Calculated properties

Crystal  Symmetry  Theory  Result  experimental value
Cu5CoGa2S8  I-4m2  r2SCAN  D<sub>calc</sub> 4.45 g/cm³; E<sub>hull</sub> (compound itself excluded from the hull) 13 meV/atom; cohesive energy 3.88 eV/atom; DOS at the Fermi level 0.56 per eV per atom  -
InI  Fm-3m  r2SCAN  D<sub>calc</sub> 4.73 g/cm³; E<sub>hull</sub> (compound itself excluded from the hull) 37 meV/atom; cohesive energy 2.33 eV/atom  InI (Cmcm): cohesive energy = 2.35 eV per atom; InI (orthorhombic, Cmcm): density = 5.31 g/cm³ (298 K)